First-principles data

At the r2SCAN meta-GGA level, boron replacing aluminum next to zirconium replacing aluminum (B_Al–Zr_Al) in aluminium nitride (AlN) (charge -1, Cs symmetry, local vibrational mode: the 2nd highest of 2) (remark: may lie within the host's longitudinal optical band) shows a ¹¹B→¹⁰B isotope shift of the harmonic frequency for the defect's B atom of 25.7 cm^-1.
At the r2SCAN meta-GGA level, carbon replacing oxygen next to gallium replacing aluminum (C_O–Ga_Al) in alpha-aluminum(III) oxide [R-3c] (charge +3, C1 symmetry, local vibrational mode: the highest of 2) (remark: its lab check passed, but had no case like this) shows a harmonic vibrational frequency shift on substituting ¹³C for the defect's ¹²C of -26.7 cm^-1 and a ¹⁶O → ¹⁸O isotope shift of the harmonic frequency for an O atom 1.41 Å from the defect C atom of -13.4 cm^-1.
According to r2SCAN meta-GGA, aluminum replacing silicon next to an oxygen vacancy (Al_Si–V_O) in hafnium(IV) silicate (HfSiO4) [I4_1/amd] (charge 0, Cs symmetry, local vibrational mode: the 2nd highest of 2, mainly a stretch of O-Al, in a phonon gap) (remark: its lab check passed, but had no case like this) has a ¹⁶O → ¹⁸O isotope shift of the harmonic frequency for an O atom 1.72 Å from the defect Al atom of -27.0 cm^-1.
At the r2SCAN meta-GGA level, sulfur on the zinc site (S_Zn) in zincblende zinc monosulfide [F-43m] (charge +1, Cs but nearly C2v symmetry, local vibrational mode: the 3rd highest of 3, mostly of atoms other than the defect's S, in a phonon gap) (remark: its lab check passed, but had no case like this) shows a harmonic frequency shift Δω for ³⁴S relative to ³²S at the defect's sulfur site of -0.6 cm^-1.